At the HSE06+D3(BJ) level, C2H4O2SSe (Pc) (at 6 GPa) shows a lowest optical phonon at the zone centre (negative if imaginary) of 43.21 cm⁻¹. At the SevenNet-l3i5 (machine-learned potential) level, Ba2HfBiO6 (C2/m) shows a volume of 16.0 Å³ per atom. At the r2SCAN+rVV10 level, Al3N2As (R32) (remark: doubtful) shows a hole mass (harmonic mean over directions) of 1.013 m_e. At the DFT-PBEsol level, Pb2Cd3SnTe6 (P3m1) shows a calculated band gap of 0.00 eV. According to DFT (LDA), TiNiGeSi (Pmn21) has a density of states within about 0.2 eV of the Fermi level of 0.322 states/eV per atom. At the HSE03 level, FeCoPd4Ni10 (C2/m) (-0.5% uniaxial strain along [010]) shows a density of states within about 0.4 eV of the Fermi level of 0.407 states/eV per atom, a spin polarisation near the Fermi level of -47.41 % and a largest spin moment on one atom of 3.422 μB. According to GLLB-SC, Y2ZnSnO6 (C2/m) (at 7.5 GPa) has a calculated smallest direct gap of 5.061 eV. At the PET-OMat-S (machine-learned potential) level, Ca2IrNi3P4 (P-4m2) (remark: without LO-TO splitting) shows a highest zone-center phonon frequency of 356 cm⁻¹. According to rVV10, C18H22As2O4 (P-1) has a lowest optical phonon at the zone centre (negative if imaginary) of 41.49 cm⁻¹. According to DFT-PBEsol, SnCdZn5O7 (R3m) has a volume of 13.1 Å³ per atom. At the HSE03+SOC level, ZnSnGePAs (P1) (+2% biaxial strain in the (001) plane, other dimensions held) shows a calculated smallest direct gap of 0.490 eV. At the r2SCAN+rVV10 level, Hf3CrSe8 (P-3m1) shows a formation energy of -1.30 eV per atom.